Simulation summary

1. MnP-type iridium monosilicide in Pnma, No. 62: HSE electronic DOS in a window of about ±0.2 eV centered on the Fermi energy 0.256 states/eV per atom
2. MoNbRuCu in P2/m: r2SCAN+rVV10 electronic DOS in a window of about ±0.2 eV centered on the Fermi energy 0.663 states/eV per atom, mean carrier speed at the Fermi energy 4.778 10⁵ m/s
3. Ti4Fe in I4/m, No. 87, at 6 GPa: r²SCAN electronic DOS in a window of about ±0.2 eV centered on the Fermi energy 1.160 states/eV per atom
4. ScSnO2 in R-3m, No. 166: r²SCAN electronic DOS in a window of about ±0.2 eV centered on the Fermi energy 0.098 states/eV per atom, isotropically averaged Drude plasma energy 6.041 eV, Drude ħω_p (ab-plane component) 7.359 eV, Drude plasma frequency for light polarized along c 1.076 eV, ρ0λ averaged over transport directions 18.80 10⁻¹⁶ Ω m², basal-plane resistivity scaling figure of merit (ρ0λ) 12.67 10⁻¹⁶ Ω m²
5. In2AsN in P4/mmm, at 8 GPa: DFT-LDA electronic DOS in a window of about ±0.2 eV centered on the Fermi energy 0.381 states/eV per atom, mean carrier speed at the Fermi energy 5.864 10⁵ m/s
6. YNi2Zn3 in P6/mmm, No. 191: DFT-LDA electronic DOS in a window of about ±0.2 eV centered on the Fermi energy 0.627 states/eV per atom
7. LaNi2PO in Cmcm, No. 63: HISS+SOC electronic DOS in a window of about ±0.2 eV centered on the Fermi energy 0.271 states/eV per atom
8. RhPt5 in Cmmm, No. 65, +3% biaxial strain in the (010) plane: TPSS electronic DOS in a window of about ±0.2 eV centered on the Fermi energy 1.880 states/eV per atom
9. W2Nb2CN3 in Amm2, No. 38: BEEF-vdW electronic DOS in a window of about ±0.2 eV centered on the Fermi energy 0.283 states/eV per atom
10. ZrNb2Si6 in C222, No. 21: r2SCAN+rVV10 electronic DOS in a window of about ±0.2 eV centered on the Fermi energy 0.214 states/eV per atom
11. Sn2SSeTe2 in P3m1, No. 156, -2% biaxial strain in the (0001) plane: r2SCAN+rVV10 electronic DOS in a window of about ±0.2 eV centered on the Fermi energy 0.261 states/eV per atom, strain energy per atom 7.452 meV per atom, average in-plane stress (tensile positive) -2.044 GPa
12. ordered W0.8Mo0.2C in Amm2, No. 38: r2SCAN+SOC electronic DOS in a window of about ±0.2 eV centered on the Fermi energy 0.147 states/eV per atom
13. YZnBC in P4/nmm, No. 129: r2SCAN+SOC electronic DOS in a window of about ±0.2 eV centered on the Fermi energy 0.297 states/eV per atom
14. Rh4ZnGe2 in P4/mmm, No. 123: r²SCAN electronic DOS in a window of about ±0.2 eV centered on the Fermi energy 0.312 states/eV per atom
15. TiNb2 in Cmcm, No. 63: SCAN+rVV10 electronic DOS in a window of about ±0.2 eV centered on the Fermi energy 1.399 states/eV per atom
16. Al2Y in I4/mmm, No. 139, on the lattice of Mg2Y: optB88-vdW electronic DOS in a window of about ±0.2 eV centered on the Fermi energy 0.939 states/eV per atom, mean carrier speed at the Fermi energy 5.065 10⁵ m/s